When Mg5O3Se2 (space group P-42m, #111) is calculated with r2SCAN+rVV10, the E_f is -2.26 eV atom⁻¹.
We ran r²SCAN on HfGe3 (space group Pmma, #51) and found that its E_f is -0.15 eV atom⁻¹.